Simulation summary

* CaIrAl$_4$Si$_2$ (P4/mmm), Pb replacing Si, on 1 of 8 sublattice sites: r²SCAN density of states N(E) averaged over approximately E$_F$ ± 0.4 eV 0.206 states/eV per atom
* Sc$_4$Ir$_2$PdZn (R$\bar{3}$m), Ga replacing Zn, on 1 of 4 sublattice sites: BEEF-vdW density of states N(E) averaged over approximately E$_F$ ± 0.4 eV 0.596 states/eV per atom
* HfMoN2 (P-6m2), V substituting for Mo, 12.5% V: PBEsol density of states N(E) averaged over approximately E$_F$ ± 0.4 eV 0.441 states/eV per atom
* Co6Pd (R-3m), Ir substituting for Co (site 1 of 3), 16.7% Ir: LDA density of states N(E) averaged over approximately E$_F$ ± 0.4 eV 1.305 states/eV per atom, spin polarisation near the Fermi level -38.22 %, total spin magnetic moment of the cell 8.451 μ_B, largest on-site spin moment 1.710 μ_B
* BaCuSn (P6$_3$/mmc), neutral native Sn interstitial, supercell size: 24 atoms: WC (remark: doubtful: a label or description may not fit the structure that was computed) density of states N(E) averaged over approximately E$_F$ ± 0.4 eV 0.563 states/eV per atom
* RuAsO4 (I41md), neutral As vacancy, 24-atom cell: vdW-DF3-opt1 density of states N(E) averaged over approximately E$_F$ ± 0.4 eV 0.408 states/eV per atom
* Zr3S3Se2Te (P3m1), P substituting for Se (site 2 of 2), 25% P: LDA density of states N(E) averaged over approximately E$_F$ ± 0.4 eV 0.249 states/eV per atom
* CaPtAl$_2$ (R3m), Cd replacing Ca, on 1 of 8 sublattice sites: PBEsol (remark: doubtful) density of states N(E) averaged over approximately E$_F$ ± 0.4 eV 0.379 states/eV per atom
* BaGaP2O8 (C2/m, monoclinic): r²SCAN+D4 (remark: doubtful: the average over energy may be far from the value at the Fermi level itself, and can even change the other way) density of states N(E) averaged over approximately E$_F$ ± 0.4 eV 0.685 states/eV per atom
* Co$_2$AuCu$_3$Sn$_6$ (P312): LDA density of states N(E) averaged over approximately E$_F$ ± 0.4 eV 0.521 states/eV per atom
* Mo3NiB3 (Cmcm): HSE06 density of states N(E) averaged over approximately E$_F$ ± 0.4 eV 0.271 states/eV per atom
* Sc$_4$AsSe$_3$ (I4/mmm), Sb replacing As, on 1 of 4 sublattice sites: r²SCAN density of states N(E) averaged over approximately E$_F$ ± 0.4 eV 0.525 states/eV per atom
* CaCu$_4$Zn$_2$ (I4/mmm): PBEsol density of states N(E) averaged over approximately E$_F$ ± 0.4 eV 0.362 states/eV per atom
* Mo9PtNiCu (P4mm): SCAN+rVV10 density of states N(E) averaged over approximately E$_F$ ± 0.4 eV 0.717 states/eV per atom
* Ti5Si3 (P63/mcm), W substituting for Si, 1 in 12: PBEsol density of states N(E) averaged over approximately E$_F$ ± 0.4 eV 0.786 states/eV per atom
* TaPd$_9$Sb$_2$ (P4/mmm), neutral Ta antisite on the Pd site (site 4 of 4), supercell size: 24 atoms: r²SCAN+SOC density of states N(E) averaged over approximately E$_F$ ± 0.4 eV 0.504 states/eV per atom